Task: estimate the r2SCAN meta-GGA result for substitutional C on the As site (C_As) in zincblende indium(III) arsenide (defect charge of -1).
Answer: carbon–indium distance for the 4 closest indium neighbors 2.25 Å